Calculated properties

| formula | space group | method | remark | heat of formation [eV atom⁻¹] |
|---|---|---|---|---|
| Ca2Cr2O5 | P4/mmm | OFR2 | not the ground state; doubtful: it includes the strain energy of another functional's geometry | -2.4 |
| rhombohedral Ti$_3$CoS$_6$ | R$\bar{3}$, rhombohedral | DFT (PBEsol) | - | -1.3 |
| IrK$_{2}$Cl$_{2}$Br$_{4}$ | I4/mmm | SevenNet-0 (machine-learned potential) | - | -1.2 |
| monoclinic CrSbBi | C2/m, monoclinic | rev-vdW-DF2 | doubtful: it relaxed to a cell whose proportions differ from the given one's by over 8% | 0.2 |